{"compound": "ZrVN (001) surface", "space_group": "#129", "method": "r²SCAN", "vacuum work function [eV]": 2.5}
{"compound": "trinickel boride (021) surface", "space_group": "#62", "system": "spin-paired calculation", "method": "r2SCAN+rVV10", "vacuum work function [eV]": 5.0}